{"formula": "zinc-blende boron nitride", "case": "vacancy–S complex (V(B)–S(N)), charge +1, spin 1/2, about Cs symmetry, nucleus: B with 4 N at 1.53 to 1.56 Å, 1.53 Å from the atom with the most spin, mean of 2 alike", "xc": "DD-PBE0 on HSE06 geometries", "remark": "may be spin-contaminated", "isotropic component of the boron-11 hyperfine interaction [MHz]": -17.3, "b(¹¹B) (A∥ = a + 2b) [MHz]": 2.19, "¹¹B nuclear quadrupole coupling eQV_zz/h [MHz]": -0.18, "integrated spin magnetization in the atom's Voronoi volume [electrons]": -0.007}